First-principles data

HSE06 on r2SCAN geometries predicts that an O atom (of a hydroxyl; neighbours Zn at 1.96 Å (which has 4 O), Zn at 2.01 Å (4 O); H at 0.969 Å; 0.97 Å from the defect) at interstitial H (charge -1; as a hydroxyl; nearest metals Ga at 2.3 Å, Zn at 2.3 Å, Zn at 2.6 Å, Zn at 2.7 Å and Zn at 2.8 Å) in amorphous mixed oxide of indium, gallium and zinc in the atomic proportions 1:3:6 (remark: such values missed their lab check; a learned potential made the glass; metals trap two of the electrons, and in HSE06 such forms are almost never as stable as charge +1) has a ¹⁷O quadrupolar coupling constant C_Q of -6.25 MHz and an electric-field-gradient (EFG) asymmetry η of 0.49.
HSE06 on r2SCAN geometries gives an O atom (neighbours In at 2.11 Å (which has 5 O), In at 2.13 Å (5 O), In at 2.14 Å (5 O), Zn at 2.29 Å (3 O); 3.41 Å from the defect) at an O vacancy holding one H (charge -1; as H on metal; the missing O was bonded to 4 In; nearest metals In at 1.7 Å, In at 2.4 Å, In at 2.5 Å, In at 2.5 Å and Zn at 2.8 Å) in non-crystalline In-Zn oxide of metal composition In:Zn = 2:1 (remark: such values missed their lab check; a learned potential made the glass; it may ionize in a larger cell; metals trap two of the electrons, and in HSE06 such forms are almost never as stable as charge +1; includes a lasting rearrangement of the glass) a ¹⁷O quadrupolar coupling constant C_Q of 3.67 MHz and an electric-field-gradient (EFG) asymmetry η of 0.65.
optB88-vdW on rev-vdW-DF2 geometries gives an ordered monolayer of the thiol C6H6S (R-SH → RS* + ½ H2, R = phenyl) on adsorbate-free Re(0001) surface (5.08 molecules/nm², 2 per cell) (remark: not checked against measurements) an energy change per molecule on reaction of the gas with the uncoated surface (negative if energy is released) of -2.21 eV.
r2SCAN on r2SCAN+rVV10 geometries predicts that a Cl atom (bonded to 3 Cu of the surface) of reacted WO2Cl2 (split into ClO2W (on Cu) and Cl (on Cu)) on bare Cu(111) slab (coverage = 1.14/nm2) (remark: other products may be lower) has a ground-state Bader charge of Cl of -0.53 e, a Bader charge on Cl in the core-hole state, including the charge of the hole of -0.02 e and a screening electrons gained by the adsorbate with the core hole (Bader count, which overstates charge transfer) of 0.57.
DD-r2SCAN predicts that an Ir-for-Ga substitution (Ir<sub>Ga</sub>) in beta-gallium oxide in C2/m, No. 12 (Ga site, CN = 6 (O), d<sub>avg</sub> = 2.00 Å, M = 2 μB (q = +2), 1 μB (q = +1)) (remark: such values missed their lab check) has a reorganisation energy λ for q = +2, starting at the q = +1 equilibrium geometry of 0.81 eV, a Huang–Rhys factor in charge state +2, starting from the geometry of charge state +1 of 15, an effective phonon energy ħΩ in charge state +2, along the +2/+1 configuration coordinate of 47 meV, a reorganisation energy λ for q = +1, starting at the q = +2 equilibrium geometry of 0.83 eV, a Huang–Rhys factor in charge state +1, starting from the geometry of charge state +2 of 15 and an effective phonon energy ħΩ in charge state +1, along the +2/+1 configuration coordinate of 48 meV.
optB88-vdW//rev-vdW-DF2 predicts that dissociation of adsorbed (CH₃)₂NNH₂ into adsorbed N(CH₃)₂ and NH₂ on Ir(111) with 1.9 cyclopentadienyl (Cp) per nm² already adsorbed (simulation cell of 1.61 nm² in the surface plane) (remark: the same calculation in rev-vdW-DF2 missed its lab check on clean surfaces' barriers; the layer has a lower arrangement that the search missed; the clean surface's cell may differ in width) has a TS energy shift, covered minus clean surface, gas-referenced of 0.51 eV.
HSE06 hybrid DFT gives a Pt-for-Al substitution (Pt<sub>Al</sub>) in α-alumina (M<sub>tot</sub> = 1 μ_B at q = -2, M<sub>tot</sub> = 0 μ_B at q = -3) (remark: one charge is never the lowest (negative U); such energies were too low in their lab check) a photon energy of vertical emission on electron capture at charge -2, if radiative of 0.43 eV, a vertical optical transition energy for electron ionization at q = -3 of 3.59 eV, a vertical emission energy for radiative hole capture at charge state -3 of 4.53 eV and an E<sub>abs</sub> for hole photoemission to the valence band from q = -2 (vertical) of 7.69 eV.
DFT-LDA predicts that wurtzite Al<sub>0.67</sub>Sc<sub>0.33</sub>N with Si on 8.33% of the cation sites and C on 8.33% of the anion sites (no applied stress, one quasirandom Al<sub>28</sub>Sc<sub>16</sub>Si<sub>4</sub>C<sub>4</sub>N<sub>44</sub> supercell, lowest-energy route found for polarity inversion of 48 f.u., path unconstrained) (remark: not checked against measurements) has a ΔE<sub>sw</sub> (switching barrier) of 63.2 meV per formula unit.